Computed values

Within r²SCAN, the (110) face of high-temperature clinoenstatite (MgSiO3) is found to have an E_vac − E_CBM (semilocal DFT) of 2.42 eV and a depth of the valence band maximum below the vacuum level in semilocal DFT of 7.90 eV.